First-principles data

When Ca(SH)Cl (space group C2/m) is calculated with r2SCAN+rVV10, the average Bader volume per Ca atom is 13.5 Å³, the average Bader volume per H atom is 7.0 Å³, the average Bader volume per S atom is 33.8 Å³ and the average Bader volume per Cl atom is 35.7 Å³.

When hexagonal HfZrSnC (space group P63mc) is calculated with r²SCAN, the resistivity × MFP, worst axis is 21.4 ×10⁻¹⁶ Ω m².